DFT results

With LAK on r2SCAN geometries, we obtain for an O vacancy (charge +1; the missing O was bonded to 2 In, 1 Ga and 1 Zn; nearest metals Ga at 1.7 Å, Zn at 2.0 Å, In at 2.5 Å, In at 2.9 Å and Ga at 3.2 Å) in amorphous InGaZnO4 of low density (5.53 g/cm³) (remark: not checked against measurements; a learned potential made the glass; this form is never the stable one in HSE06) an rms EPR linewidth ΔB_rms (whole pattern, In, Ga and H hyperfine structure) of 56.1 mT, an overall ESR hyperfine broadening from In, Ga and H nuclei (standard deviation σ, single dominant nucleus excluded) of 10.0 mT and a participation ratio P of the spin distribution (~170-atom cell, whole cell = 1) of 0.051.